First-principles data

Mo₃W₂ in C2/m was studied in PBEsol, where its lattice constant a equals 12.94 Å, its lattice constant b equals 4.447 Å, its lattice constant c equals 2.717 Å, its density equals 14.06 g/cm³, its mean distance to the nearest neighbour equals 2.717 Å and its β of the conventional cell equals 98.03 °.
Within PBEsol, cubic InN (110) (10.6 Å film) is found to have a surface energy of 1.5 J/m2.